Computed values

With HSE06, we obtain for W on Zn's site with added H near the interface of amorphous Al2O3 on amorphous InGaZn4O7 (2.7 Å into the amorphous InGaZn4O7 from interface 1) (remark: one site in one model; includes a wider rearrangement of the stack; an unsure charge correction; not checked against measurements) a binding energy (positive if bound) relative to interstitial H 6.9 Å into the amorphous InGaZn4O7 (Fermi level at the VBM of amorphous InGaZn4O7) of -0.32 eV, a binding energy (positive if bound) relative to interstitial H 6.9 Å into the amorphous InGaZn4O7 (Fermi level at mid-gap of amorphous InGaZn4O7) of -0.32 eV and a binding energy (positive if bound) relative to interstitial H 6.9 Å into the amorphous InGaZn4O7 (Fermi level at the CBM of amorphous InGaZn4O7) of -0.32 eV.
With HSE06, we obtain for a vacancy of Ti in tetragonal SrTiO3 [I4/mcm] (net spin 1 μB at charge -1 and 0 μB at charge -2, in a metastable form at charge -2) (remark: one charge is never the lowest (negative U); depends on the cell's size; may include a distortion of the host itself; such values missed their lab check) a relaxation energy (charge -1, from the geometry of charge -2) of 1.43 eV, a Huang Rhys factor (charge -1, from the geometry of charge -2) of 37, an effective phonon energy (charge -1, along the -1/-2 configuration coordinate) of 33 meV, a relaxation energy (charge -2, from the geometry of charge -1) of 1.51 eV, a Huang Rhys factor (charge -2, from the geometry of charge -1) of 38 and an effective phonon energy (charge -2, along the -1/-2 configuration coordinate) of 35 meV.
With r2SCAN+rVV10, we obtain for the 4H-SiC(0001̄) surface with every top C atom bearing one H, once 3.1 HCl/nm² have been adsorbed (0.98 nm² slab cell) (remark: a rebuilt layer, which a real surface needn't reach; from a provisional projection; on the hexagonally stacked one of this polytype's two terraces) a mean ICOHP of the intact back bonds to Si before the modification (surface C bonded to 1 H of the added atoms) of -7.24 eV and a mean ICOHP of the intact back bonds to Si after the modification (surface C bonded to 1 H of the added atoms) of -7.39 eV.
Calculations on Co substituting for Ni at the Σ9 (221)[1-10] symmetric tilt grain boundary in CsCl-type NiAl (1.35 solute atoms per nm²) with LDA (remark: a lower structure may exist; the solute's site lies off the boundary plane; the functionals differ on the solute's moment) yield a magnetic moment of the Co solute of 0.00 μB.
With binary-encounter-Bethe (BEB) theory on Hartree-Fock orbitals with an ωB97M-V threshold, we obtain for gaseous Ru(CO)3(tBu-dad) (name: tricarbonyl(1,4-di-tert-butyl-1,4-diazabutadiene)ruthenium) (remark: not checked against measurements) a total electron-impact ionization cross section at 8 eV of 0.633 Å², a total electron-impact ionization cross section at 10 eV of 1.31 Å², a total electron-impact ionization cross section at 12 eV of 2.28 Å² and a total electron-impact ionization cross section at 15 eV of 4.87 Å².
With rev-vdW-DF2, we obtain for the transition state for diffusion of H into the Al-terminated θ-CuAl2(001) surface (1.4 H/nm², most stable surface site ↔ most stable subsurface site within the top 2.15 Å) a vibrational frequency of H in the fixed host (lower of two modes across the path) of 523 cm⁻¹ and a vibrational frequency of H in the fixed host (higher of two modes across the path) of 1585 cm⁻¹.
Calculations on the etch step (*Ge)(*Si)(*SiH)GeH + Cl2(g) → (*Ge)(*SiH)GeHCl + *SiCl (Cl2 breaking the Ge-Si back bond) on H-terminated Si₀.₅Ge₀.₅(100)-(2×1) with one H per dimer atom (initial d(Ge–H) = 1.54 Å, d(Ge–Si) = 2.40 and 2.46 Å, d(Ge–Ge) = 2.44 Å at the reacting Ge, cleaved bond 2.40 Å, cell area 1.22 nm²) with r2SCAN+rVV10 (remark: one random arrangement of the alloy) yield a length of the new Ge-Cl bond in the product of 2.20 Å and a length of the new Si-Cl bond in the product of 2.13 Å.
Calculations on the reaction O-Zr(MeCp)2(OMe)* + O3 → O-Zr(MeCp)(OMe)(MeCpO3)* (oxidant's insertion; following O-H* + Zr(MeCp)2Me(OMe) → O-Zr(MeCp)2(OMe)* + CH4; the grafted Zr is bonded to one O of the surface) on low-cristobalite SiO₂(101) with 4.9 single silanol groups per square nanometre (in-plane supercell area 1.63 nm²) with transition-state theory on RPBE//r2SCAN+rVV10 (remark: not checked against measurements; one determinant describes ozone poorly; this method's largest rise lies between other states) yield a log10 of the rate of crossing the barrier in s⁻¹ (from the gas at 1 Torr, per free site, 100 °C) of 0.8, a log10 of the rate of crossing the barrier in s⁻¹ (from the gas at 1 Torr, per free site, 200 °C) of 0.8, a log10 of the rate of crossing the barrier in s⁻¹ (from the gas at 1 Torr, per free site, 300 °C) of 0.8 and a log10 of the rate of crossing the barrier in s⁻¹ (from the gas at 1 Torr, per free site, 400 °C) of 0.8.